Simulation summary

Within r2SCAN, Th8HfS17 (space group C2/m) is found to have a DOS at E$_F$ of 0.26 per eV per atom.
ScRh$_6$Ge$_4$ (space group P-6m2) was studied in r2SCAN, where its interband part of Im ε(ω) at a photon energy of 3 eV equals 14 and its interband part of Im ε(ω) at a photon energy of 5 eV equals 9.6.
Within r2SCAN+U, NaCeCu2F8 (space group I422) is found to have a Ce 5d electron count per atom (filled states) of 1.0, a mean energy of the filled cerium 5d states measured from the valence band edge of -6.17 eV, a Ce 4f electron count per atom (filled states) of 1.1, a mean energy of the filled cerium 4f states measured from the valence band edge of -0.57 eV, a Cu 3d electron count per atom (filled states) of 9.2 and a mean energy of the filled copper 3d states measured from the valence band edge of -3.26 eV.
Within r2SCAN, Hf2MnFe5B2 (space group P4/mbm) is found to have a DOS at E$_F$ of 0.49 per eV per atom.
CsAlThS$_4$ (space group P2$_1$/m) was studied in r2SCAN+rVV10, where its absolute value of the nuclear quadrupole coupling constant of aluminum equals 4.73 MHz, its max. NQR freq. (Al) equals 1.36 MHz, its principal component of the electric field gradient at the thorium site equals 33.1 ×10²¹ V/m², its EFG asymmetry parameter η at the Th site equals 0.74, its absolute value of the nuclear quadrupole coupling constant of thorium equals 2490 MHz and its max. NQR freq. (Th) equals 687 MHz.
Within r2SCAN+rVV10, C$_9$H$_{13}$N$_3$O$_3$ (space group P-1) is found to have a distance to the convex hull of 246 meV per atom, an E$_{coh}$ of 4.62 eV/atom and a crystal density of 1.49 g cm⁻³.
Within r2SCAN+rVV10, Bi$_3$PoCl$_7$ (space group P3m1) is found to have a m$_h$ (∥ ab) of 3.8 mₑ and a hole effective mass along [001] of 3.3 mₑ.
SrGa$_2$AlGe (space group Imm2) was studied in r2SCAN, where its formation energy per atom equals -0.38 eV/atom.